When orthorhombic Cu3NbTe2S2 (Cmm2) (300 K) is calculated with r2SCAN meta-GGA, the cubic force at classical thermal amplitudes (% of harmonic) is 19, the four-phonon share of heat-carrying phonon scattering in per cent is 11 and the coherence contribution to lattice thermal conductivity in percent is 1.